DFT results

DFT (r2SCAN) gives La4N3F(201) [Cmmm, No. 65] a workfunction of 2.07 eV.
DFT (r2SCAN) predicts that pentaniobium trisilicide(411) [I4/mcm, No. 140] has a workfunction of 4.04 eV.
In the lab, TaN (phase not stated) shows a work function of 4.3 eV (film, approximate, gate metal). DFT (r2SCAN) gives δ-tantalum mononitride(100) [Fm-3m, No. 225] a workfunction of 2.85 eV.
DFT (r2SCAN) gives Sc3MgAu4(01-18) [R-3m, No. 166] a workfunction of 3.75 eV.
DFT (r2SCAN) gives Ag6Zn7(110) [I4/mmm, No. 139] a workfunction of 4.62 eV.
DFT-PBEsol gives the (310) surface of HfTi4Bi4 [I4/m] a workfunction of 4.15 eV.
DFT (r2SCAN) gives the (0001) surface of Ti2PbC [P63/mmc] a workfunction of 4.66 eV.
r2SCAN+rVV10 gives Ba2W2N5(001) [C2/m, No. 12] a workfunction of 1.46 eV.
DFT (r2SCAN) predicts that Ho2Ni2Cd3(131) [Cmmm, No. 65] (ISPIN = 1) has a workfunction of 3.61 eV.
DFT (r2SCAN) gives Hf2ZnSb3(113) [P-4m2, No. 115] a workfunction of 4.48 eV.
r2SCAN+rVV10 gives LuWN2(102) [Pnma, No. 62] a workfunction of 2.93 eV.
DFT (r2SCAN) predicts that SrAg4Ge2(151) [Cmmm, No. 65] has a workfunction of 3.71 eV.
DFT (r2SCAN) gives the (0001) surface of Ti3Al [P63/mmc] a workfunction of 4.32 eV.
DFT (r2SCAN) predicts that Hf3Zr(10-10) [P63/mmc, No. 194] has a workfunction of 3.82 eV.
DFT (r2SCAN) predicts that the (010) surface of CaCuIn2 [Cmcm] has a workfunction of 2.96 eV.
DFT (r2SCAN) gives Ba2Mg3Si4(203) [C2/m, No. 12] a workfunction of 2.86 eV.
DFT (r2SCAN) predicts that ErIrGe(210) [Pnma, No. 62] has a workfunction of 3.74 eV.
DFT (r2SCAN) gives Y4Ge2N(001) [I4/mmm, No. 139] a workfunction of 2.69 eV.
r2SCAN+rVV10 gives the (110) surface of Ge2AsTe6 [C2/c] a workfunction of 4.98 eV.
DFT (r2SCAN) gives the (301) surface of Ta3Be2 [P4/mbm] a workfunction of 4.26 eV.
DFT (r2SCAN) predicts that the (116) surface of TaMn2Pd9 [I4/mmm] has a workfunction of 4.76 eV.
DFT (r2SCAN) predicts that CaRhIn(100) [Pnma, No. 62] has a workfunction of 2.76 eV.
DFT (r2SCAN) gives Hf5Si3N(10-11) [P63/mcm, No. 193] a workfunction of 3.43 eV.
DFT (r2SCAN) predicts that BaAgIn6(101) [P4/mmm, No. 123] has a workfunction of 3.40 eV.
DFT (r2SCAN) gives the (101) surface of Hf2O [Pnnm] a workfunction of 3.47 eV.
DFT (r2SCAN) gives RuIr3O8(013) [Immm, No. 71] a workfunction of 5.69 eV.
DFT (r2SCAN) predicts that the (112) surface of Ta4GeB [P4/mcc] has a workfunction of 3.86 eV.
DFT (r2SCAN) predicts that LiCaZn(201) [C2/m, No. 12] has a workfunction of 2.75 eV.
DFT (r2SCAN) gives K2NiF4-type Sr2FeO4(001) a workfunction of 2.54 eV.
DFT (r2SCAN) predicts that La3BiTe2(01-12) [P-3m1, No. 164] has a workfunction of 2.93 eV.
r2SCAN+rVV10 gives the (150) surface of LaNiIn4 [Cmcm] (no spin) a workfunction of 3.94 eV.
As measured, CoSi (P213) has a work function of 4.87 eV (polycrystal). DFT (r2SCAN) predicts that FeSi-type cobalt monosilicide(201) (ISPIN = 1) has a workfunction of 4.88 eV.